We ran MACE-MPA-0 (machine-learned potential) on Ag2SiS3 (space group #36) and found that its GH is 13.25 GPa, its VRH Young's modulus is 36.54 GPa, its highest Gamma-point phonon wavenumber of the calculated cell is 540.6 1/cm, its νH is 0.378, its isotropic aggregate VP is 3.986 km/s and its polycrystalline transverse sound velocity is 1.763 km/s.
We ran MACE-MPA-0 (machine-learned potential) on Hf2PdAl3 (space group #166) and found that its GH is 80.66 GPa, its VRH Young's modulus is 201.9 GPa, its C11 is 250.3 GPa, its C12 is 80.08 GPa, its C13 is 85.11 GPa and its C33 is 220.3 GPa.
We ran r2SCAN+rVV10 on SnPb3Te4 (space group #221) and found that its formation energy per atom is -0.43 eV/atom.
We ran r2SCAN on LiIrS2 (space group #164) and found that its unit cell dimension a is 3.619 Å, its density ρ is 6.892 g/cc and its mean NN distance is 2.461 Å.
When Ag2SnGeBr6 (space group #146) is calculated with r2SCAN (remark: doubtful: two programs disagree under PBEsol), the hole eff. mass (directional harmonic avg.) is 1.289 mₑ.
We ran PBEsol on TaBiO5 (space group #85) and found that its formation energy per atom is -1.68 eV/atom.
We ran r2SCAN on BaSrZnP2 (space group #36) and found that its mean atomic volume is 26.9 A^3/atom.
We ran r2SCAN on IrIn2 (space group #140) and found that its mean atomic volume is 20.1 A^3/atom.
When Rh5Pb3 (space group Cmmm) is calculated with AM05, the DOS near EF (about ±0.2 eV) is 0.626 states/eV per atom.
We ran r2SCAN on BaCa2As2 (space group #164) and found that its GH is 22.72 GPa, its VRH Young's modulus is 57.03 GPa, its C11 is 69.13 GPa, its C12 is 30.18 GPa and its C13 is 25.16 GPa.
When GdSnN (space group P4/nmm) (at 2 GPa) is calculated with MACE-MPA-0 (machine-learned potential), the frequency of the lowest Γ-point optical mode (negative values denote imaginary frequencies) is 16.48 1/cm.
We ran PET-OMAD-S (machine-learned potential) on Ga5PAsSb3 (space group #160) (+1.6% biaxial strain in the (10-10) plane) and found that its mean atomic volume is 26.1 A^3/atom.
When ZrRu2Sn (space group #225) (-0.5% biaxial strain in the (001) plane) is calculated with r2SCAN, the density ρ is 10.34 g/cc, the mean NN distance is 2.780 Å, the d_min(Zr–first shell) is 2.780 Å, the maximum first-shell Zr–neighbour separation r_max is 2.780 Å and the out-of-plane strain normal to (001) is 0.368 %.
We ran PBEsol on Pd4AgGaP (space group #123) and found that its B0 is 175 GPa.
We ran WC on K3GeSe3 (space group #12) and found that its mean atomic volume is 30.7 A^3/atom.
When LaCu2InO4 (space group P-3m1) (+1.5% biaxial strain in the (0001) plane) is calculated with AM05, the strain energy per atom is 2.978 meV/atom and the average in-plane stress (σxx + σyy)/2 (tensile > 0) is 2.158 GPa.